DFT results

* rhombohedral Ni$_2$SnPbO$_6$ [R3, no. 146]: optPBE-vdW density of states within about 0.4 eV of the Fermi level 0.409 states/eV per atom, spin polarisation near the Fermi level 12.12 %, largest spin moment on one atom 1.532 μB
* orthorhombic Mg$_3$Hf$_3$Cu$_3$Zn$_2$In [Imm2, no. 44]: BEEF-vdW density of states within about 0.4 eV of the Fermi level 0.383 states/eV per atom, energy of mixing from MgHfCuZn and MgHfCuIn in the F-43m structure -0.541 meV/atom